Simulation summary

## LiNaTe₂ in #194, under biaxial strain of +1.5% in the (0001) plane
r²SCAN+D3(BJ) results
computed lowest direct bandgap: 0.546 eV